Within transition-state theory on HSE06-D3(BJ)//r2SCAN+rVV10, H2O adsorbed on a full inhibitor layer of CF3COOH (bound by CF3COOH + OH* → C2O2F3* + H2O; 4.2 per nm²) on a-HfO2 slab with 6.7 surface OH per nm² (in-plane cell area 1.19 nm²) (remark: r2SCAN+rVV10 missed its lab check on layers' densities and losses; one patch of a glass that a learned potential made) is found to have an Arrhenius E_des for intact molecular desorption at 250 °C of 1.02 eV, a log10 k_des (k_des in s⁻¹) for desorption of the intact molecule at 150 °C of 4.4, a log10 k_des (k_des in s⁻¹) for desorption of the intact molecule at 250 °C of 6.7, a log10 k_des (k_des in s⁻¹) for desorption of the intact molecule at 350 °C of 8.3 and a log10 k_des (k_des in s⁻¹) for desorption of the intact molecule at 450 °C of 9.4.